We ran r2SCAN+rVV10 on the etch step *Ni + *F → NiF(g) (the Ni is an adatom, and takes F from the terrace) on NiAl(110) at a terrace F density of 1.1 per nm² (periodic surface cell, 0.92 nm² in area) and found that its Ni-F separation at the saddle point (bond formed in the reaction) is 2.57 Å and its lower-bound estimate of the imaginary harmonic frequency at the transition state is 85 1/cm.